Q: What does rev-vdW-DF2 give for an YTiNbIr$_{2}$(1 0 0) slab (I-4m2) (thickness t = 8.6 Å)?
A: The density of states within about 0.2 eV of the Fermi level is 1.002 states/eV per atom.

Q: What does HSE06 hybrid DFT give for a HfV$_{3}$C$_{4}$(11-20) slab (R-3m) (thickness t = 7.5 Å)?
A: The density of states within about 0.2 eV of the Fermi level is 0.299 states/eV per atom.

Task: estimate the PBEsol+SOC result for a Hf$_{3}$MnIr$_{2}$(1 1 0) slab (P4/mmm) (thickness t = 4.6 Å) (remark: doubtful).
Answer: density of states within about 0.2 eV of the Fermi level 1.007 states/eV per atom

Q: What does DFT-LDA give for a TiMo$_{3}$(1 1 0) slab (Fm-3m) (thickness t = 8.8 Å)?
A: The density of states within about 0.2 eV of the Fermi level is 0.993 states/eV per atom.